Calculated properties

crystal; space group; method; result
Au4 Bi1 Mg5; P4/mmm, no. 123; r2SCAN meta-GGA; "interband ε2 at 0.5 eV 135; interband ε2 at 0.75 eV 62; interband ε2 at 1 eV 32; interband ε2 at 1.25 eV 27; interband ε2 at 1.5 eV 25; interband ε2 at 2 eV 12"
Ni2 Ti3 Zr2; C2/m, no. 12; r2SCAN meta-GGA; "interband ε2 at 3 eV 19; interband ε2 at 5 eV 8.0"
Pt1 Zn16 Zr2; R3m, no. 160; r2SCAN meta-GGA; "interband ε2 at 3 eV 23; interband ε2 at 5 eV 8.0"
P1 Sc2 Zn1; Amm2, no. 38; r2SCAN meta-GGA; "interband ε2 at 0.5 eV 55; interband ε2 at 0.75 eV 30; interband ε2 at 1 eV 16; interband ε2 at 1.25 eV 13; interband ε2 at 1.5 eV 11; interband ε2 at 2 eV 8.5"
Ga5 Pd1; P2_1/m, no. 11; r2SCAN meta-GGA; "interband ε2 at 0.5 eV 83; interband ε2 at 0.75 eV 58; interband ε2 at 1 eV 59; interband ε2 at 1.25 eV 50; interband ε2 at 1.5 eV 39; interband ε2 at 2 eV 34"
Ga1 Ge1 Pd6 Sr2; C2/m, no. 12; r2SCAN meta-GGA; "interband ε2 at 0.5 eV 49; interband ε2 at 0.75 eV 32; interband ε2 at 1 eV 22; interband ε2 at 1.25 eV 17; interband ε2 at 1.5 eV 15; interband ε2 at 2 eV 17"
Au1 Sc2 Zn3; Fmmm, no. 69; r2SCAN meta-GGA; "interband ε2 at 0.5 eV 58; interband ε2 at 0.75 eV 41; interband ε2 at 1 eV 31; interband ε2 at 1.25 eV 20; interband ε2 at 1.5 eV 18; interband ε2 at 2 eV 13"
Au2 Ba2 In3; C2/m, no. 12; r2SCAN meta-GGA; "interband ε2 at 3 eV 9.5; interband ε2 at 5 eV 4.3"